Simulation summary

CoCp(CO)2 adsorbed on Co/Si-terminated CoSi(100) precovered with 5.1 CH3 per nm², 1.56 nm² surface supercell; optB88-vdW//rev-vdW-DF2 (remark: the same calculation in rev-vdW-DF2 missed its lab check on clean surfaces); surface binding energy of the adsorbate, Eb (negative if bound) -1.99 eV; adsorption energy difference from the bare surface (positive if weaker) 0.28 eV
Li-substituted m-phase HfO₂ (P21/c) with a Li cation fraction of 6.25% and a compensating O-vacancy fraction of 4.69%, no applied stress, one SQS realization with cell contents Hf₃₀Li₂O₆₁; r2SCAN; mean static relative permittivity at constant strain 16.7; minimum principal static dielectric constant (clamped, constant strain) 14.5; second-largest principal static permittivity at constant strain 17.5; maximum principal value of the clamped static dielectric tensor (constant strain) 18.1